Formula, Space group, Case, Functional, Remark, Calculated band-gap energy [eV]
monoclinic CaTlBr3, "P2_1/m, monoclinic", "2D sheet, 2 ML", HISS+SOC, -, 4.74
tetragonal BaLaBi(100) slab, "I4/mmm, tetragonal", slab thickness = 7.4 Å, HSE06, -, 0.00
monoclinic TeS2, "C2, monoclinic", "2D sheet, 1 layer thick", sX-LDA, -, 2.21
tetragonal Rh5CoAl4(110) slab, "P4/mmm, tetragonal", slab thickness = 8.3 Å, HSE06, -, 0.00
monoclinic Sb2Se2Te, "C2/m, monoclinic", -, LDA, -, 0.32
hexagonal ordered GaTe0.5S0.5, "P6_3mc, hexagonal", "2D sheet, 4 ML", r²SCAN+D3(BJ), doubtful: the gap is so narrow that the bands may be crossed or inverted, 0.04
Ag2Cu7, Immm, "(110) surface, 8.4 Å film", PBEsol, -, 0.00
tetragonal LaPd4Ge2(001) slab, "P4_2/mnm, tetragonal", slab thickness = 3.9 Å, HSE06, -, 0.00
tetragonal Y2HfP3(110) slab, "I4/mmm, tetragonal", slab thickness = 13.6 Å, HSE03, -, 0.00
rhombohedral Cr2HfVN4(11-20) slab, "R3m, rhombohedral", slab thickness = 7.6 Å, r2SCAN, doubtful, 0.00
PdAl3, Pnma, "(100) surface, 13.4 Å film", r2SCAN, -, 0.00
orthorhombic YNiCu, "Pmma, orthorhombic", -, optPBE-vdW, -, 0.00